Simulation summary

## bare Mo(110) versus amorphous SiO2 with 4.1 OH per nm², initial uptake of HfCl4 after the inhibitor ethanol (100 Pa; a full layer wherever it stays), precursor at 10 Pa
transition-state theory on optB88-vdW//r2SCAN+rVV10 (no better than guessing on published processes) results
remark: r2SCAN+rVV10 missed its lab check on sticking probabilities; first steps on ideal surfaces, not a film's selectivity; one patch of a glass that a learned potential made; the slab has a lower form; this approach missed its lab check on selectivity; uptake on Mo(110) is rough
log10(R_Mo(110)/R_SiO$_2$) for uptake at 150 °C: -11.2
log10(R_Mo(110)/R_SiO$_2$) for uptake at 250 °C: -9.9
log10(R_Mo(110)/R_SiO$_2$) for uptake at 350 °C: -9.1